Simulation summary

compound & space group & theory & remark & highest optical phonon frequency at Γ [cm⁻¹] \\
\hline
CrO3 & Ama2 & r2SCAN+rVV10 & without LO-TO splitting & 1068 \\
Ca6HfO8 & Fm-3m & DFT (r2SCAN) & without LO-TO splitting & 617 \\
NiF3 & R-3 & PBEsol+U & without LO-TO splitting & 605 \\
Sr2GaWO6 & P21/c & r2SCAN+U & without LO-TO splitting & 850 \\
Ba2RhNbO6 & P63/mmc & DFT (r2SCAN) & without LO-TO splitting & 811 \\
LaFeN2 & P3121 & DFT (r2SCAN) & without LO-TO splitting & 705 \\
ScNi2Si3 & I4/mmm & DFT (r2SCAN) & without LO-TO splitting & 468 \\
Zn3(VO)2(PO4)4 & Fmm2 & DFT (r2SCAN) & has imaginary modes; without LO-TO splitting & 1323 \\